First-principles data

At the r²SCAN+D3(BJ) level, a substitutional Cl impurity at the Se site in W$_{2}$S$_{3}$Se in No. 156 (1 out of 4) shows a theoretical width of the largest electronic gap close to E$_{F}$ of 0.538 eV and a theoretical energy separation between the highest filled and lowest empty states of 0.000 eV.